DFT results

crystal; system; method; remark; ΔEB(In 1s, initial state) with respect to the pristine-film In average [eV]; ΔEB(In 1s, initial state) with respect to the same site in the defect-free cell [eV]
amorphous InGaZnO4 (cooled at 270 K/ps); "In atom (bonded to 5 O; to 6 O without the defect; 2.39 Å from the defect) at an O vacancy (charge 0; the missing O was bonded to 2 In and 2 Zn; nearest metals Zn at 1.5 Å, Zn at 1.9 Å, In at 1.9 Å, In at 2.4 Å and Ga at 3.5 Å)"; r2SCAN meta-GGA; "not checked against measurements; a learned potential made the glass; with the core hole its sign may differ"; 0.14; 0.38